Simulation summary

Task: estimate the HSE result for SnZn2AuSr in Imm2.
Answer: calculated electronic band gap 0.00 eV

Q: What does SOGGA11-X give for ordered In0.25Ga0.25Al0.5N in P-42m?
A: The calculated electronic band gap is 5.06 eV.

Task: estimate the GGA-PBEsol result for GaCu2Ba in C2/m.
Answer: calculated electronic band gap 0.00 eV

Q: What does GGA-PBEsol give for AgAuI2 in P63/mmc?
A: The calculated electronic band gap is 0.94 eV.

Task: estimate the HSE result for CsBi2F7 in Cmmm (+0.75% uniaxial strain along [001]).
Answer: calculated electronic band gap 4.84 eV

Q: What does r2SCAN+D3(BJ) give for ordered In0.5Ga0.5SbSe in Pm?
A: The calculated electronic band gap is 1.02 eV.

Q: What does HSE give for La4Ba2SO7 in R3m ((0001) in-plane biaxial strain of +1.5%)?
A: The calculated electronic band gap is 4.68 eV.

Task: estimate the B3PW91 result for rutile-type calcium chloride.
Answer: calculated electronic band gap 7.26 eV
Measurements on CaCl2 (Pnnm) find a band gap of 10.5 eV (single crystal, XPS and quantum yield).

Q: What does rSCAN give for ZnNiPtCd in I-4m2?
A: The calculated electronic band gap is 0.00 eV.

Task: estimate the r2SCAN0 result for Al2NP in R3m (at 7.5 GPa).
Answer: calculated electronic band gap 1.29 eV

Q: What does PBEsol+U give for ZnTiO3 in P-1 (+2% biaxial strain in the (001) plane, other dimensions held)?
A: The calculated electronic band gap is 3.77 eV.
As measured, unstrained ZnTiO3 (R-3) has a band gap of 3.1 eV.

Task: estimate the r2SCAN+rVV10 result for TiCdSeO6 in P312.
Answer: calculated electronic band gap 1.93 eV

Q: What does HSE give for YAlO3 in Pnma (-2.4% biaxial strain in the (001) plane)?
A: The calculated electronic band gap is 7.07 eV.

Task: estimate the HSE result for Al6Zn2Ni in P-62m.
Answer: calculated electronic band gap 0.00 eV

Task: estimate the SG4 result for RhAgS2 in P-3m1 (remark: doubtful: the gap is so narrow that the bands may be crossed or inverted).
Answer: calculated electronic band gap 0.04 eV

Q: What does r2SCAN+SOC give for CrAl in Pm-3m (remark: not the ground state)?
A: The calculated electronic band gap is 0.00 eV.

Task: estimate the HSE result for vanadium monoboride (VB) in Pnma (same cell size and shape as MnB).
Answer: calculated electronic band gap 0.00 eV
When unstrained VB (Cmcm) is measured, the band gap is 0 eV (metallic, no gap).

Q: What does HSE give for AlMgCa in P-62m?
A: The calculated electronic band gap is 0.00 eV.

Task: estimate the HSE12 result for Au2Cs3Br in P4/mmm.
Answer: calculated electronic band gap 2.08 eV

Task: estimate the DSH result for NbK2SbO6 in Fm-3m.
Answer: calculated electronic band gap 5.04 eV

Task: estimate the GW (G0W0 from HSE06) result for Mg2CdZnS4 in R3m.
Answer: calculated electronic band gap 2.49 eV

Task: estimate the HSE result for Al2GaP3 in Imm2 (ε_[100] = -2%, uniaxial).
Answer: calculated electronic band gap 2.12 eV

Task: estimate the r2SCAN+D4 result for ordered Rb2Se0.5Te0.5 in R-3m.
Answer: calculated electronic band gap 2.18 eV

Q: What does r²SCAN give for zinc-blende silver bromide?
A: The calculated electronic band gap is 1.49 eV.
When AgBr (Fm-3m) is measured, the band gap is 2.8 eV.